Computed values

DFT-r2SCAN run on Sr3V2O8 (strontium vanadium oxide) (R-3m, no. 166), aluminum at the vanadium position (Al_V), Al doping level: 25% (remark: doubtful: the cell's symmetry or starting geometry may have kept it from a lower structure) finished: calculated max. energy gap near E_F = 3.350 eV, calculated gap between the highest occupied and lowest unoccupied levels = 0.000 eV; vs measured: undoped Sr3V2O8 (rhombohedral, R-3m): optical gap = 3.85 eV (fundamental absorption boundary, optical absorption)
DFT-r2SCAN run on LaAu2GaSi (lanthanum gold gallium silicide) (P4/nmm, no. 129), (100) surface plane, 8.7 Å thick layer finished: surface energy = 1.20 J/m^2
DFT-r2SCAN run on HgIn4P4S(11-20) (R3m, no. 160), 4.2 Å thick layer finished: calculated min. direct gap = 2.180 eV
DFT-PBEsol run on ordered MoSe0.5Te1.5, sheet (remark: doubtful) finished: work function Φ = 4.40 eV
BLYP run on Ta-Ir compound TaIr (Pmma, no. 51), (100) surface plane, 6.9 Å thick layer (remark: doubtful: it includes the strain energy of another functional's geometry) finished: surface energy = 1.97 J/m^2
DFT-PBEsol run on Tb2PtAl6Si4 (terbium platinum aluminum silicide) (R-3m, no. 166), gold at the platinum position (Au_Pt), sublattice concentration 1/4 finished: N(E) within ~0.4 eV of E_F = 1.132 states/eV per atom, spin polarisation near the Fermi level = -76.97 %, total spin magnetic moment of the cell = 46.38 μ_B, largest atomic spin magnetic moment = 5.806 μ_B
DFT-HSE06 run on TaRuSi (tantalum ruthenium silicide) (P21/m, no. 11), (010) surface plane, 3.7 Å thick layer finished: calculated energy gap = 0.00 eV; vs measured: bulk TaRuSi (oI36, Ima2): band gap = 0 eV (a metal, no gap)
DFT-PBEsol run on BiSeCl (Pnma) finished: hole effective mass (harmonic mean over directions) = 1.518 m_e
HISS run on TiMoWO9 (titanium molybdenum tungsten oxide) (P4mm, no. 99) finished: N(E) within ~0.4 eV of E_F = 0.142 states/eV per atom, spin polarisation near the Fermi level = -96.28 %, largest atomic spin magnetic moment = 0.697 μ_B
MACE-MPA-0 (machine-learned potential) run on Co2PdNi2 (I4/mmm), (110) surface, 5.4 Å film finished: surface energy = 2.04 J/m^2
DFT-HSE06 run on Ba-Ag-Ga compound BaAg5Ga2 (Immm, no. 71) finished: calculated energy gap = 0.00 eV
DFT-HSE06 run on BaCrO4 (Cmcm), (001) surface, 7.9 Å film finished: ionization potential = 7.94 eV
DFT-HSE06 run on ScHfP2 (R-3m) (remark: doubtful: it includes the strain energy of another functional's geometry) finished: E_f = -1.58 eV/atom
HSE03 run on ordered Mg0.2Zn0.8S0.6Te0.4(11-20) (R3m, no. 160), 8.0 Å thick layer finished: calculated energy gap = 2.75 eV
DFT-PBEsol run on Co-Pt-Cu compound CoPtCu4 (P-3m1, no. 164) finished: lowest zone-centre optic mode frequency (negative when imaginary) = 49.36 cm-1
DFT-PBEsol run on BaAu2GaSi (barium gold gallium silicide) (P4/nmm, no. 129) finished: lowest zone-centre optic mode frequency (negative when imaginary) = 29.84 cm-1
DFT (LDA) run on ordered Cd0.75Hg0.25Se(110) (Pmn21, no. 31), 11.3 Å thick layer (remark: doubtful: it includes the strain energy of another functional's geometry) finished: surface energy = 0.34 J/m^2
r²SCAN+rVV10 run on Co-Cu-Al compound Co3Cu2Al8 (Cmmm, no. 65), (110) surface plane, 19.6 Å thick layer finished: work function Φ = 4.32 eV
r²SCAN+D3(BJ) run on PtTe2 (P63mc), sheet, 1 layer finished: E_vac − E_CBM = 4.08 eV
AM05 run on Ruddlesden–Popper O7Sr3Ti2, zirconium at the titanium position (Zr_Ti), sublattice concentration 1/8 finished: calculated max. energy gap near E_F = 1.886 eV, calculated gap between the highest occupied and lowest unoccupied levels = 1.886 eV; vs measured: undoped O7Sr3Ti2 (layered perovskite, I4/mmm): band gap = 3.2 eV
DFT-r2SCAN run on TaSi2 (tantalum silicide) (P3212, no. 153) finished: a-axis length = 4.781 Å, lattice constant c = 6.559 Å
PET-OMat-S (machine-learned potential) run on V3Mo2Rh (P4/mmm) finished: E_f = -0.19 eV/atom
HSE06+D3(BJ) run on PtTiNb2S8 (P3m1), neutral O interstitial, 36-atom cell, from the pure elements (remark: doubtful: it includes the strain energy of another functional's geometry) finished: energy of formation = -0.31 eV
DFT-PBEsol run on In3Ga4P2As5 (Cm) finished: mean atomic volume = 24.1 Å³/atom
DFT-r2SCAN run on Cu2HgSSiTe3 (Cm, no. 8), indium at the mercury position (In_Hg), sublattice concentration 1/4 finished: a-axis length = 8.597 Å, b lattice parameter = 8.529 Å, lattice constant c = 7.018 Å, average distance from the dopant site to its 4 nearest neighbors = 2.866 Å, change in average atomic volume = 0.786 %
r²SCAN+SOC run on Ag-Cu compound AgCu2 (P3112, no. 151) (remark: doubtful: it includes the strain energy of another functional's geometry) finished: E_f = 0.12 eV/atom
HISS+SOC run on BaSrPtSi (barium strontium platinum silicide), (11-20) film, ~11 Å thick, indexed on the ordered crystal's axes finished: calculated energy gap = 0.00 eV
DFT-r2SCAN run on ilmenite-type CaO3Sn, titanium at the tin position (Ti_Sn), sublattice concentration 1/8 finished: substitution energy E_sub = -4.27 eV
DFT-HSE06 run on CuNb2O6 (copper niobium oxide) (P-1, no. 2), (100) surface plane, 3.6 Å thick layer (remark: not the ground state) finished: largest atomic spin magnetic moment = 0.758 μ_B
MACE-MPA-0 (machine-learned potential) run on V-W compound V3W5 (P4/mmm, no. 123), (110) surface plane, 4.4 Å thick layer finished: surface energy = 2.97 J/m^2
DFT-PBEsol run on Ta-Pt compound TaPt2 (I4/mmm, no. 139), (110) surface plane, 9.5 Å thick layer finished: work function Φ = 5.03 eV
DFT-PBEsol run on Co-Rh-Pd compound Co2RhPd12 (C2/m, no. 12) (remark: doubtful: it relaxed to a cell whose proportions differ from the given one's by over 8%) finished: magnetic moment per atom = 0.53 Bohr magnetons per atom